Simulation summary

Q: What does a learned potential, on a structure that the potential relaxed and DFT didn't give for trigonal ZrB6 [No. 164]?
A: The MLIP-relaxed volume (no DFT relaxation) is 8.41 A^3/atom, the MLIP formation energy (MLIP-relaxed structure, no DFT relaxation) is -0.358 eV per atom and the MLIP energy above competing phases (MLIP-relaxed structure, no DFT relaxation) is 104 meV/atom.

Task: estimate the r²SCAN+rVV10 result for triclinic HfC2O5 [No. 1].
Answer: calculated E_gap 0.93 eV

Task: estimate the r²SCAN result for the (1 0 0) surface plane of orthorhombic Co13Mo16Si19 [No. 38] (spin-unpolarized).
Answer: surface energy 1.96 J/m²

Task: estimate the r²SCAN result for monoclinic FeMnLu2O6 [No. 14].
Answer: site magnetic moment (max.) 3.82 μB, volume magnetization μ0M 0.43 T and energy by which FM order is favored over the best competing order -107.2 meV per magnetic atom

Q: What does r²SCAN give for orthorhombic PdYGe [No. 44]?
A: The density ρ is 7.63 g/cm³, the ΔE vs. competing phases is -51 meV/atom, the cohesive energy of the solid is 5.08 eV per atom and the electronic DOS g(EF) is 0.36 per eV per atom.

Task: estimate the r²SCAN result for Mg2VO4 [P4122] (remark: the magnetic order is undecided).
Answer: site magnetic moment (max.) 0.77 μB, volume magnetization μ0M 0.16 T and energy by which FM order is favored over the best competing order 1 meV per magnetic atom

Q: What does r²SCAN give for monoclinic AlInSr2O5 [No. 14]?
A: The net magnetic moment μ is 0.00 μB per atom.

Task: estimate the r²SCAN+U+rVV10 result for trigonal RuTiNi2Cl12 [No. 149] (remark: the magnetic order is undecided).
Answer: net magnetic moment μ 0.12 μB per atom

Q: What does r²SCAN+rVV10 give for tetragonal Ir2Th5H8O6 [No. 139]?
A: The density ρ is 11.29 g/cm³, the ΔE vs. competing phases is 33 meV/atom, the cohesive energy of the solid is 6.04 eV per atom and the electronic DOS g(EF) is 0.21 per eV per atom.

Q: What does r²SCAN give for the (010) surface of Ti2VAl [Cmcm]?
A: The workfunction is 4.64 eV.

Task: estimate the r²SCAN+U result for monoclinic MoNb2O6 [No. 13] (remark: not an altermagnet).
Answer: degree of spin polarisation of a current flowing in the best direction 0.00 %, largest altermagnetic band splitting 0.00 eV and mean altermagnetic band splitting 0.000 eV

Q: What does r²SCAN+U give for Y2Ni2Te3O12 [C2/m]?
A: The site magnetic moment (max.) is 1.74 μB, the volume magnetization μ0M is 0.00 T and the energy by which FM order is favored over the best competing order is -7 meV per magnetic atom.

Q: What does r²SCAN+rVV10 give for the (210) surface of CoS2 [Pa-3]?
A: The surface energy is 1.11 J/m².

Q: What does r²SCAN give for rhombohedral Fe4GeSi3 [No. 146]?
A: The density ρ is 6.91 g/cm³, the ΔE vs. competing phases is 70 meV/atom, the cohesive energy of the solid is 4.72 eV per atom and the electronic DOS g(EF) is 0.34 per eV per atom.

Q: What does r²SCAN+rVV10 give for the (0 0 1) surface plane of orthorhombic GaInGeTe [No. 51]?
A: The workfunction is 3.73 eV.

Q: What does r²SCAN give for the (11-1) surface of Ce2MnSe4 [P21] (remark: may be polar)?
A: The surface energy is 0.47 J/m².

Q: What does r²SCAN give for the (1 0 1) surface plane of monoclinic boron carbide (B4C) [No. 9] (remark: may be polar)?
A: The surface energy is 3.44 J/m².

Q: What does r²SCAN give for monoclinic AuCu2CoReGe [No. 12]?
A: The cell volume per atom is 13.7 A^3/atom.

As measured, Fe(OH)3 (phase not stated) has a formation enthalpy of -823 kJ/mol (298.15 K).
Task: estimate the r²SCAN+U+rVV10 result for FeO(OH)·H2O [P1].
Answer: E_f -1.21 eV per atom

Q: What does r²SCAN give for the (1 0 2) surface plane of orthorhombic NbZrSi [No. 62]?
A: The surface energy is 2.39 J/m².

Task: estimate the the learned potential PET-MAD, at its own relaxed structure and not DFT's result for tetragonal Al2Sr [No. 141].
Answer: volume after relaxation with a machine learning potential 27.37 A^3/atom, MLFF-predicted E_form after MLFF relaxation -0.263 eV per atom and ML-potential decomposition energy (negative if stable, all structures relaxed with the same potential) 38 meV/atom

Q: What does r²SCAN+rVV10 give for monoclinic SbB2CO6 [No. 14]?
A: The cell volume per atom is 15.7 A^3/atom.

Task: estimate the r²SCAN result for orthorhombic Hf3BN5 [No. 62].
Answer: density ρ 9.99 g/cm³, ΔE vs. competing phases 46 meV/atom and cohesive energy of the solid 7.19 eV per atom

Task: estimate the r²SCAN+rVV10 result for monoclinic TaRuBiO7 [No. 5].
Answer: net magnetic moment μ 0.00 μB per atom

Task: estimate the r²SCAN+rVV10 result for Al8BC6N [P3m1].
Answer: cell volume per atom 11.2 A^3/atom

Q: What does r²SCAN give for rhombohedral W2V2O9 [No. 167]?
A: The cell volume per atom is 10.7 A^3/atom.

Q: What does r²SCAN+U give for monoclinic Mo8O21 [No. 5]?
A: The density ρ is 4.35 g/cm³ and the ΔE vs. competing phases is 68 meV/atom.

Task: estimate the r²SCAN+rVV10 result for hexagonal Ge2Te [No. 194].
Answer: density ρ 6.61 g/cm³, ΔE vs. competing phases 272 meV/atom, cohesive energy of the solid 3.32 eV per atom and electronic DOS g(EF) 0.43 per eV per atom

Task: estimate the r²SCAN+rVV10 result for rhombohedral Ga3SbTe3 [No. 160].
Answer: calculated direct band gap 0.58 eV

Q: What does HSE give for monoclinic VCrBO5 [No. 15]?
A: The calculated E_gap is 2.52 eV.

Q: What does a test of r²SCAN+U's magnetic order (no splitting calculated) give for lutetium nickelate perovskite [No. 14] (remark: not an altermagnet)?
A: The average altermagnetic spin splitting (HSE06) is 0.000 eV.

Task: estimate the r²SCAN result for monoclinic Zn7Mn2Mg3K3P9 [No. 8].
Answer: net magnetic moment μ 0.00 μB per atom